First-principles data

the C14 Laves phase ZrTc2 (10-12) surface was studied in PBEsol, where its E_surf equals 2.8 J m-2.

PbSe2 (I4/mcm) was studied in r2SCAN+rVV10, where its magnetic moment per atom equals 0.0 μB/atom.